Calculated properties

formula; space group; functional; remark; result
AlAsBeTe; Pca21, #29; an optimally tuned hybrid (PBE-based, with a spin-orbit correction); -; calculated excess of the least direct gap over the band gap, by the optimally tuned hybrid 0.03 eV
Na3OCl; Pm-3m; an optimally tuned hybrid (PBE-based); -; "calculated excess of the least direct gap over the band gap, by the optimally tuned hybrid 0.00 eV; tuned share of exact exchange at short range 31.8 %; spread of the Wannier function that it's tuned on 1.54 Å²"
Cl5KPb2; P21/c, #14; an optimally tuned hybrid (PBE-based, with a spin-orbit correction); -; calculated excess of the least direct gap over the band gap, by the optimally tuned hybrid 0.11 eV
Ba2O10PbSSi2; Pnma, #62; an optimally tuned hybrid (PBE-based, with a spin-orbit correction); -; calculated excess of the least direct gap over the band gap, by the optimally tuned hybrid 0.42 eV
Hg3BeS4; I-42m; an optimally tuned hybrid (PBE-based, with a spin-orbit correction); -; calculated excess of the least direct gap over the band gap, by the optimally tuned hybrid 0.00 eV
W2SiS6; P2; an optimally tuned hybrid (PBE-based, with a spin-orbit correction); -; calculated excess of the least direct gap over the band gap, by the optimally tuned hybrid 0.00 eV
BeTe2Zn; Pna21, #33; an optimally tuned hybrid (PBE-based, with a spin-orbit correction); -; calculated excess of the least direct gap over the band gap, by the optimally tuned hybrid 0.00 eV
Be2CO4; R-3; an optimally tuned hybrid (PBE-based); -; "calculated excess of the least direct gap over the band gap, by the optimally tuned hybrid 0.06 eV; tuned share of exact exchange at short range 35.2 %; spread of the Wannier function that it's tuned on 1.40 Å²"
CuLiSc2Se4; Pm, #6; an optimally tuned hybrid (PBE-based, with a spin-orbit correction); -; calculated excess of the least direct gap over the band gap, by the optimally tuned hybrid 0.25 eV
Al2CdTe4; Pmn21, #31; an optimally tuned hybrid (PBE-based, with a spin-orbit correction); -; calculated excess of the least direct gap over the band gap, by the optimally tuned hybrid 0.00 eV
ordered In0.25Al0.75S; P63/mmc, #194; an optimally tuned hybrid (PBE-based, with a spin-orbit correction); -; calculated excess of the least direct gap over the band gap, by the optimally tuned hybrid 0.00 eV
BaLuCuS3; Cmcm; an optimally tuned hybrid (PBE-based, with a spin-orbit correction); -; calculated excess of the least direct gap over the band gap, by the optimally tuned hybrid 0.27 eV
Cd2SeTe3Zn2; C2, #5; an optimally tuned hybrid (PBE-based, with a spin-orbit correction); -; calculated excess of the least direct gap over the band gap, by the optimally tuned hybrid 0.00 eV
SnHPO3; Cmce; an optimally tuned hybrid (PBE-based, with a spin-orbit correction); -; calculated excess of the least direct gap over the band gap, by the optimally tuned hybrid 0.18 eV
GaInLi2Te4; I-4, #82; an optimally tuned hybrid (PBE-based, with a spin-orbit correction); -; calculated excess of the least direct gap over the band gap, by the optimally tuned hybrid 0.00 eV
MgO; -; an optimally tuned hybrid (PBE-based); -; "calculated excess of the least direct gap over the band gap, by the optimally tuned hybrid 0.00 eV; tuned share of exact exchange at short range 34.5 %; spread of the Wannier function that it's tuned on 0.88 Å²"
BaH2S4; P21, #4; an optimally tuned hybrid (PBE-based, with a spin-orbit correction); -; calculated excess of the least direct gap over the band gap, by the optimally tuned hybrid 0.00 eV
H2OZn2; I-4m2, #119; an optimally tuned hybrid (PBE-based, with a spin-orbit correction); -; calculated excess of the least direct gap over the band gap, by the optimally tuned hybrid 0.67 eV
GaITe; Pnma, #62; an optimally tuned hybrid (PBE-based, with a spin-orbit correction); -; calculated excess of the least direct gap over the band gap, by the optimally tuned hybrid 0.12 eV
AgHoO2; R-3m, #166; an optimally tuned hybrid (PBE-based); 4f levels left out; "calculated excess of the least direct gap over the band gap, by the optimally tuned hybrid 0.61 eV; tuned share of exact exchange at short range 24.8 %; spread of the Wannier function that it's tuned on 1.18 Å²"
C4MgOSi4; P-3m1, #164; an optimally tuned hybrid (PBE-based); -; "calculated excess of the least direct gap over the band gap, by the optimally tuned hybrid 1.27 eV; tuned share of exact exchange at short range 19.8 %; spread of the Wannier function that it's tuned on 2.13 Å²"
F4O4Sn3; C2/c, #15; an optimally tuned hybrid (PBE-based, with a spin-orbit correction); -; calculated excess of the least direct gap over the band gap, by the optimally tuned hybrid 0.01 eV
Al2As2Ca3Se2; R-3m, #166; an optimally tuned hybrid (PBE-based, with a spin-orbit correction); -; calculated excess of the least direct gap over the band gap, by the optimally tuned hybrid 0.58 eV
As2Cd2S5Sr6; R-3m, #166; an optimally tuned hybrid (PBE-based, with a spin-orbit correction); -; calculated excess of the least direct gap over the band gap, by the optimally tuned hybrid 0.28 eV